Computed values

compound  space group  method  remark  result
orthorhombic CsYMnS$_3$  Cmcm, orthorhombic  r²SCAN  -  mean Mn spin moment together with the spin it induces in its surroundings 4.89 Bohr magnetons
La2Mg4CoRh  Amm2  r²SCAN  -  mean Co spin moment together with the spin it induces in its surroundings 1.45 Bohr magnetons
monoclinic magnesium cobalt pyrophosphate (MgCoP$_2$O$_7$)  C2, monoclinic  r2SCAN+U  -  mean Co spin moment together with the spin it induces in its surroundings 3 Bohr magnetons
K2Fe(PO4)2  P-3  r2SCAN+U  -  mean Fe spin moment together with the spin it induces in its surroundings 4 Bohr magnetons
SmCrO3  Pnma  r²SCAN  -  mean Cr spin moment together with the spin it induces in its surroundings 2.93 Bohr magnetons
orthorhombic CoC$_4$N$_2$H$_4$Cl$_2$  Cmmm, orthorhombic  r²SCAN  With all its spins parallel, the crystal lies 116 meV per spin above this order in r2SCAN+rVV10, which is far more than in the model. So its spins don't follow the model, and none of these values can be relied on  mean Co spin moment together with the spin it induces in its surroundings 3 Bohr magnetons
monoclinic Sr$_2$Fe$_2$Si$_2$C  C2/m, monoclinic  r²SCAN  With all its spins parallel, the crystal lies 31 meV per spin above this order in r2SCAN, which is far less than in the model. So its spins don't follow the model, and none of these values can be relied on  mean Fe spin moment together with the spin it induces in its surroundings 1.14 Bohr magnetons
rhombohedral Ca$_3$VCl$_8$  R$\bar{3}$m, rhombohedral  r2SCAN+U+rVV10  -  mean V spin moment together with the spin it induces in its surroundings 3 Bohr magnetons
tetragonal NbVFe$_2$  P4/mmm, tetragonal  r²SCAN  -  mean V spin moment together with the spin it induces in its surroundings 1.44 Bohr magnetons; mean Fe spin moment together with the spin it induces in its surroundings 1.93 Bohr magnetons
trigonal NiIrTeO$_6$  P$\bar{3}$1c, trigonal  r²SCAN  -  mean Ni spin moment together with the spin it induces in its surroundings 1.94 Bohr magnetons; mean Ir spin moment together with the spin it induces in its surroundings 0.97 Bohr magnetons
tetragonal V$_2$PdPt$_9$  P4/mmm, tetragonal  r²SCAN  -  mean V spin moment together with the spin it induces in its surroundings 0.86 Bohr magnetons
monoclinic CrTa$_2$O$_5$N  Pc, monoclinic  r2SCAN+U  -  mean Cr spin moment together with the spin it induces in its surroundings 3 Bohr magnetons
BaV2P2  I4/mmm  r²SCAN  -  mean V spin moment together with the spin it induces in its surroundings 1.1 Bohr magnetons
Ti3Ni  Pm-3n  r²SCAN  -  mean Ti spin moment together with the spin it induces in its surroundings 0.41 Bohr magnetons
monoclinic Rb$_2$K$_2$IrO$_4$  C2/m, monoclinic  r²SCAN  -  mean Ir spin moment together with the spin it induces in its surroundings 3 Bohr magnetons
CoRhAl2  P4/mmm  r²SCAN  -  mean Co spin moment together with the spin it induces in its surroundings 0.63 Bohr magnetons